Calculated properties

With LDA, we obtain for NiTaF₆ (space group P4/mmm, #123) (P4/mmm order with 67% unlike pairs) (remark: doubtful: it includes the strain energy of another functional's geometry) an energy relative to the Fm-3m order of 135.0 meV/atom.